Calculated properties

When cesium hydrosulfide (P2_1/m) (using the CsHSe cell parameters) is calculated with DFT-r2SCAN, the mean distance to the nearest neighbour is 2.020 Å and the mean distance from the S site to its first shell of neighbours is 1.345 Å.
We ran TASK on AlB2N3 (P3m1) (+2% isotropic strain within the (11-20) plane) and found that its computed band gap is 4.08 eV.